When Ge2S2SeTe [Cm, #8] (at the lattice parameters of Sn2S2SeTe) is calculated with DFT-HSE06, the calculated bandgap is 0.00 eV.

We ran PET-MAD-S 1.6 (machine-learned potential) on PdAs2O6 [P-31m] and found that its average volume per atom is 10.5 Å³ per atom.